Formula & System & Theory & Remark & Ga 1s binding energy shift without final-state effects, relative to the Ga average in the defect-free film [eV] & Initial-state Ga 1s core-level shift (CLS) from the same atom's binding energy in the pristine structure [eV] \\
\hline
low-density a-InGaZnO4 (ρ = 5.53 g/cm³) & Ga atom (neighbours O at 1.82, 1.83 and 1.85 Å; H at 1.63 Å; nearest metal Zn at 3.10 Å; 1.63 Å from the defect) at an O vacancy holding one H (charge +1; as H on metal; the missing O was bonded to 1 Ga and 2 Zn; nearest metals Zn at 2.1 Å, Ga at 2.2 Å, Zn at 2.5 Å, Zn at 3.3 Å and Ga at 3.8 Å) & DFT-r2SCAN & not checked against measurements; a learned potential made the glass; includes a lasting rearrangement of the glass; without the cell's charged background, about 0.2 eV higher per unit of positive charge; with the core hole its sign may differ & -0.21 & 0.47 \\